Simulation summary

orthorhombic B₂Fe₃Ni (space group Fmm2, no. 42), -3% strain along [001], no Poisson relaxation
functional: DFT-PBEsol
mean nearest-neighbor separation: 2.101 Å
shortest Fe–X distance (X in the first shell): 2.099 Å
maximum first-shell bond length around iron: 2.646 Å

orthorhombic Ag₂O₁₀Sr₂V₃ (space group Fmm2, no. 42)
functional: PBE+U
cell length a: 5.666 Å
cell parameter along the b axis: 27.48 Å
lattice parameter c: 5.729 Å

orthorhombic Mo₄V (space group Fmmm, no. 69), uniaxial strain ∥ [100]: -4.5%
functional: DFT-PBE
D(E) averaged from about 0.2 eV below to about 0.2 eV above E_F: 0.603 states/eV per atom
E_strain: 39.85 meV/atom
stress along the uniaxial loading direction (positive for tension): -18.12 GPa

cubic Cr₂F₆KTl (space group Fm3̄m, no. 225), +3% biaxial strain in (001), no Poisson relaxation
functional: DFT (LDA)
magnetic moment: 0.80 μB/atom

Janus SSeSn (space group P3m1, no. 156)
functional: HSEsol
calculated direct gap E_g,dir: 1.950 eV

monoclinic HfMoN (space group Pm, no. 6)
functional: DFT-r2SCAN
density: 11.81 g/cm3
mean nearest-neighbor separation: 2.130 Å
cell length a: 5.373 Å
cell parameter along the b axis: 3.075 Å
lattice parameter c: 9.824 Å
conventional unit cell angle β: 91.08 degrees

rhombohedral C₂CuFeO₆ (space group R3̄, no. 148)
functional: r2SCAN+rVV10
formation energy per atom: -1.37 eV per atom

tetragonal PbTiO3 (space group P4mm), -0.8% biaxial strain in the (110) plane
functional: mBJ
hole effective mass (harmonic mean over directions): 0.569 m_0

WMoO4 (space group P-421m), on the lattice of WHfO4
functional: DFT-PBE
magnetic moment: 0.03 μB/atom

TlCuAl2O4 (space group P-6m2)
functional: SevenNet-l3i5 (machine-learned potential)
second-order elastic constant C44: 19.96 GPa
ν_VRH: 0.323

γ-copper monoiodide (space group F4̄3m, no. 216)
functional: DFT-PBE
calculated direct gap E_g,dir: 1.123 eV
measured: band gap = 2.95 eV (298 K)

rhombohedral LiOSbSe (space group R3m, no. 160)
functional: vdW-DF-C09
formation energy per atom: -1.04 eV per atom

Hf₂PtS₅Se, atomically thin sheet, uniaxially strained in-plane by +1%, normal to a shortest lattice vector
functional: DFT-PBE
remark: doubtful
valence band maximum below the vacuum level: 5.93 eV

trigonal Al₂GaN₃ (space group P3m1, no. 156), P3m1-ordered, unlike-pair fraction 33%
functional: DFT (LDA)
formation energy per atom: -1.43 eV per atom

cubic CaO₆Ti₂Zr (space group Fm3̄m, no. 225)
functional: DFT (LDA)
remark: doubtful: it includes the strain energy of another functional's geometry
formation energy per atom: -3.09 eV per atom

trigonal ordered WS₁.₇₅Se₀.₂₅ (space group P3m1, no. 156), -3% strain along [112̄0], no Poisson relaxation
functional: DFT-r2SCAN
calculated band gap E_g: 0.99 eV